Calculated properties

amorphous InGaZnO4 with a low mass density of 4.75 g cm⁻³, 24 In atoms, defect-free, quenched sample 8 by r2SCAN with semicore states (remark: such values missed their lab check, which had only other elements; a learned potential made the glass) => mean absolute C_Q(¹¹⁵In) (all sites) 206 MHz, average magnitude of C_Q(¹¹⁵In) for the 5 In atoms bonded to 4 O 220 MHz, average magnitude of C_Q(¹¹⁵In) for the 14 In atoms bonded to 5 O 210 MHz, average magnitude of C_Q(¹¹⁵In) for the 5 In atoms bonded to 6 O 179 MHz
amorphous oxide with a metal composition of In:Ga:Zn = 2:1:3, 24 In atoms, defect-free, quenched sample 2 by r²SCAN (remark: such values missed their lab check, which had only other elements; a learned potential made the glass) => mean absolute C_Q(¹¹⁵In) (all sites) 226 MHz, average magnitude of C_Q(¹¹⁵In) for the 15 In atoms bonded to 5 O 231 MHz, average magnitude of C_Q(¹¹⁵In) for the 8 In atoms bonded to 6 O 216 MHz
amorphous oxide with a metal composition of In:Ga:Zn = 1:2:1, defect-free by HSE06 on r2SCAN geometries (remark: such values missed their lab check, which had only other elements; a learned potential made the glass) => mean absolute C_Q(¹¹⁵In), avg. of 4 quenched samples 218 MHz, site-averaged absolute QCC (C_Q) of In-115, minimum among 4 quenched structures 205 MHz, highest per-sample mean magnitude of the ¹¹⁵In nuclear quadrupole coupling constant C_Q across 4 quenched samples 232 MHz, scatter (1σ) of the mean size of the quadrupole coupling C_Q of ¹¹⁵In (over 4 quenched samples) 15 MHz
amorphous In2O3, 72 In atoms, defect-free, quenched sample 4 by r²SCAN (remark: such values missed their lab check, which had only other elements; a learned potential made the glass) => mean absolute C_Q(¹¹⁵In) (all sites) 190 MHz, average magnitude of C_Q(¹¹⁵In) for the 30 In atoms bonded to 5 O 202 MHz, average magnitude of C_Q(¹¹⁵In) for the 40 In atoms bonded to 6 O 185 MHz
amorphous oxide with a metal composition of In:Ga:Zn = 4:1:1, 48 In atoms, defect-free, quenched sample 3 by LAK on r2SCAN geometries (remark: such values missed their lab check, which had only other elements; a learned potential made the glass) => mean absolute C_Q(¹¹⁵In) (all sites) 206 MHz, average magnitude of C_Q(¹¹⁵In) for the 17 In atoms bonded to 5 O 240 MHz, average magnitude of C_Q(¹¹⁵In) for the 29 In atoms bonded to 6 O 187 MHz
amorphous oxide with a metal composition of In:Ga:Zn = 1:3:6, 7 In atoms, defect-free, quenched sample 2 by LAK on r2SCAN geometries (remark: such values missed their lab check, which had only other elements; a learned potential made the glass) => mean absolute C_Q(¹¹⁵In) (all sites) 186 MHz, average magnitude of C_Q(¹¹⁵In) for the 3 In atoms bonded to 5 O 189 MHz, average magnitude of C_Q(¹¹⁵In) for the 4 In atoms bonded to 6 O 183 MHz
amorphous In-Ga-Zn oxide (In:Ga:Zn = 3:2:1), 36 In atoms, defect-free, quenched sample 1 by HSE06 on r2SCAN geometries (remark: such values missed their lab check, which had only other elements; a learned potential made the glass) => mean absolute C_Q(¹¹⁵In) (all sites) 219 MHz, average magnitude of C_Q(¹¹⁵In) for the 17 In atoms bonded to 5 O 249 MHz, average magnitude of C_Q(¹¹⁵In) for the 19 In atoms bonded to 6 O 193 MHz
amorphous oxide with a metal composition of In:Ga:Zn = 1:4:1, 12 In atoms, defect-free, quenched sample 2 by LAK on r2SCAN geometries (remark: such values missed their lab check, which had only other elements; a learned potential made the glass) => mean absolute C_Q(¹¹⁵In) (all sites) 207 MHz, average magnitude of C_Q(¹¹⁵In) for the 7 In atoms bonded to 5 O 232 MHz, average magnitude of C_Q(¹¹⁵In) for the 4 In atoms bonded to 6 O 166 MHz
amorphous oxide with a metal composition of In:Ga:Zn = 4:2:3, 32 In atoms, defect-free, quenched sample 4 by HSE06 on r2SCAN geometries (remark: such values missed their lab check, which had only other elements; a learned potential made the glass) => mean absolute C_Q(¹¹⁵In) (all sites) 221 MHz, average magnitude of C_Q(¹¹⁵In) for the 14 In atoms bonded to 5 O 235 MHz, average magnitude of C_Q(¹¹⁵In) for the 17 In atoms bonded to 6 O 209 MHz
amorphous oxide with a metal composition of In:Ga:Zn = 10:1:1, defect-free by r²SCAN (remark: such values missed their lab check, which had only other elements; a learned potential made the glass) => mean absolute C_Q(¹¹⁵In), avg. of 4 quenched samples 197 MHz, site-averaged absolute QCC (C_Q) of In-115, minimum among 4 quenched structures 191 MHz, highest per-sample mean magnitude of the ¹¹⁵In nuclear quadrupole coupling constant C_Q across 4 quenched samples 201 MHz, scatter (1σ) of the mean size of the quadrupole coupling C_Q of ¹¹⁵In (over 4 quenched samples) 4 MHz
amorphous In-Ga oxide (In:Ga = 1:1), defect-free by HSE06 on r2SCAN geometries (remark: such values missed their lab check, which had only other elements; a learned potential made the glass) => mean absolute C_Q(¹¹⁵In), avg. of 4 quenched samples 227 MHz, site-averaged absolute QCC (C_Q) of In-115, minimum among 4 quenched structures 223 MHz, highest per-sample mean magnitude of the ¹¹⁵In nuclear quadrupole coupling constant C_Q across 4 quenched samples 230 MHz, scatter (1σ) of the mean size of the quadrupole coupling C_Q of ¹¹⁵In (over 4 quenched samples) 3 MHz
amorphous In-Zn oxide (In:Zn = 1:3), 18 In atoms, defect-free, quenched sample 4 by r2SCAN with semicore states (remark: such values missed their lab check, which had only other elements; a learned potential made the glass) => mean absolute C_Q(¹¹⁵In) (all sites) 193 MHz, average magnitude of C_Q(¹¹⁵In) for the 9 In atoms bonded to 5 O 229 MHz, average magnitude of C_Q(¹¹⁵In) for the 9 In atoms bonded to 6 O 158 MHz
amorphous In-Ga-O with In:Ga = 3:1, 54 In atoms, defect-free, quenched sample 4 by r²SCAN (remark: such values missed their lab check, which had only other elements; a learned potential made the glass) => mean absolute C_Q(¹¹⁵In) (all sites) 194 MHz, average magnitude of C_Q(¹¹⁵In) for the 20 In atoms bonded to 5 O 235 MHz, average magnitude of C_Q(¹¹⁵In) for the 33 In atoms bonded to 6 O 166 MHz
amorphous In-Ga-Zn oxide (In:Ga:Zn = 2:1:1), 36 In atoms, defect-free, quenched sample 3 by r2SCAN with semicore states (remark: such values missed their lab check, which had only other elements; a learned potential made the glass) => mean absolute C_Q(¹¹⁵In) (all sites) 219 MHz, average magnitude of C_Q(¹¹⁵In) for the 15 In atoms bonded to 5 O 229 MHz, average magnitude of C_Q(¹¹⁵In) for the 20 In atoms bonded to 6 O 207 MHz
amorphous oxide with a metal composition of In:Ga:Zn = 2:1:2, 28 In atoms, defect-free, quenched sample 2 by r²SCAN (remark: such values missed their lab check, which had only other elements; a learned potential made the glass) => mean absolute C_Q(¹¹⁵In) (all sites) 203 MHz, average magnitude of C_Q(¹¹⁵In) for the 9 In atoms bonded to 5 O 192 MHz, average magnitude of C_Q(¹¹⁵In) for the 17 In atoms bonded to 6 O 201 MHz